According to r2SCAN meta-GGA, CoPtAl2 (space group P2_1, no. 4) has an average nearest-neighbor distance around Pt (CN = 7) of 2.567 Å and an average nearest-neighbor distance around Co (CN = 7) of 2.534 Å.